Calculated properties

At the r2SCAN meta-GGA level, the (0001) surface of TcIr [P-6m2] shows a surface formation energy of 2.84 J/m2. According to r2SCAN+rVV10, Rb2SiS3(010) [C2/m, No. 12] has a surface formation energy of 0.26 J/m2. According to r2SCAN+rVV10, bismuth antimonate (BiSbO4) [Pnna, No. 52] has a heat of formation of -1.58 eV atom⁻¹. According to r2SCAN meta-GGA, Ca3MoO6 [P21/c] has a calculated band-gap energy of 2.77 eV.